With GAM, we obtain for Ag incorporated on the Mg sublattice (Ag_Mg) (site 2 of 2) in orthorhombic ZnNiMg₄ in Fmmm, #69 (substituted fraction x = 1/16) a density of states within about 0.4 eV of the Fermi level of 0.415 states/eV per atom.
Calculations on neutral antisite W on the Nb sublattice (W_Nb) (site 2 of 4) in triclinic W₃Nb₄ in P1, #1 (35-atom simulation cell) with r²SCAN yield a density of states within about 0.4 eV of the Fermi level of 0.750 states/eV per atom.
Calculations on hexagonal RuLa in P6₃/mmc, #194 with TM (remark: doubtful) yield a density of states within about 0.4 eV of the Fermi level of 0.571 states/eV per atom.
Calculations on In substituting for Ge in LuCo2Ge2 in I4/mmm (1 in 10) with r2SCAN+SOC yield a density of states within about 0.4 eV of the Fermi level of 0.539 states/eV per atom.
With r²SCAN, we obtain for neutral antisite Sn on the Cu sublattice (Sn_Cu) (site 5 of 5) in trigonal Bi₃Sn₃Cu₅Au in P3m1, #156 (36-atom simulation cell) a density of states within about 0.4 eV of the Fermi level of 0.363 states/eV per atom.
Calculations on S substituting for Sb in In7As5Sb2 in C2/m (1 in 4) with r2SCAN-L yield a density of states within about 0.4 eV of the Fermi level of 0.446 states/eV per atom.
With r²SCAN, we obtain for S substituting for Se (6-fold site) in YSc6Se8 in I4/mmm (1 in 16) a density of states within about 0.4 eV of the Fermi level of 0.434 states/eV per atom.
Calculations on hexagonal MoTi₂C₂Si in P6₃mc, #186 with r2SCAN+D3(BJ) yield a density of states within about 0.4 eV of the Fermi level of 0.331 states/eV per atom.
With BEEF-vdW, we obtain for Pb incorporated on the Ti sublattice (Pb_Ti) (14-fold site) in orthorhombic Ti₄GeN₂ in Cmcm, #63 (substituted fraction x = 1/24) a density of states within about 0.4 eV of the Fermi level of 0.537 states/eV per atom.
Calculations on O substituting for N in ScZrN in P3m1 (1 in 9) with PBEsol yield a density of states within about 0.4 eV of the Fermi level of 0.779 states/eV per atom.
Calculations on Cl incorporated on the S sublattice (Cl_S) (site 1 of 3) in monoclinic Nb₂PdS₆ in C2/m, #12 (substituted fraction x = 1/18) with HSEsol yield a density of states within about 0.4 eV of the Fermi level of 0.120 states/eV per atom.
Calculations on tetragonal Ir₃MnLa₂P₄ in P-4m2, #115 with r²SCAN yield a density of states within about 0.4 eV of the Fermi level of 0.468 states/eV per atom.
Calculations on tetragonal Al₃CuPt₂ in P-4m2, #115 with r²SCAN yield a density of states within about 0.4 eV of the Fermi level of 0.368 states/eV per atom.
With WC, we obtain for orthorhombic InAu₄Sb₃ in Cmmm, #65 a density of states within about 0.4 eV of the Fermi level of 0.425 states/eV per atom.
Calculations on Hf substituting for Zr in ZrPd2Cu in Pmmn (1 in 8) with HISS yield a density of states within about 0.4 eV of the Fermi level of 0.318 states/eV per atom.
With PBEsol, we obtain for tetragonal BiPbPd₅ in P4/mmm, #123 a density of states within about 0.4 eV of the Fermi level of 0.366 states/eV per atom.
With AM05, we obtain for cubic Sn₁₅NbIr₈ in F-43m, #216 a density of states within about 0.4 eV of the Fermi level of 0.415 states/eV per atom.
Calculations on Cd incorporated on the Mg sublattice (Cd_Mg) (site 3 of 3) in orthorhombic GaIn₆Mg₅ in Immm, #71 (20% Cd doping) with HSE06 yield a density of states within about 0.4 eV of the Fermi level of 0.353 states/eV per atom.
Calculations on Ta8Cd2C4AsP in Imm2 with r²SCAN yield a density of states within about 0.4 eV of the Fermi level of 0.304 states/eV per atom and an energy of mixing from Ta4CdC2As and Ta4CdC2P in the P-6m2 structure of 3.611 meV/atom.
Calculations on Te substituting for Br in Cs2TaBrI5 in I4mm (1 in 4) with r²SCAN yield a density of states within about 0.4 eV of the Fermi level of 0.662 states/eV per atom.
With PBEsol, we obtain for ScU3Cu8Si8 in I4mm a density of states within about 0.4 eV of the Fermi level of 1.097 states/eV per atom, a spin polarisation near the Fermi level of 64.57 %, a largest spin moment on one atom of 1.833 μB and an energy of mixing from UCu2Si2 and ScCu2Si2 in the P4/nmm structure of 6.630 meV/atom.
Calculations on a neutral Ti-on-Zr antisite in TiZrCN in R3m (28-atom cell) with SG4 yield a density of states within about 0.4 eV of the Fermi level of 0.312 states/eV per atom.
With PBEsol, we obtain for tetragonal Ni₃IrHf₂Si₄ in P-4m2, #115 a density of states within about 0.4 eV of the Fermi level of 0.348 states/eV per atom.
With r²SCAN, we obtain for neutral antisite Sc on the Cu sublattice (Sc_Cu) (site 3 of 3) in orthorhombic Cu₅Sc₆Mg in Cmmm, #65 (36-atom simulation cell) a density of states within about 0.4 eV of the Fermi level of 0.824 states/eV per atom.